Simulation summary

Q: What does r²SCAN+rVV10 give for C24H8O6 [P21/c, No. 14]?
A: The volume is 9.6 Å³/atom.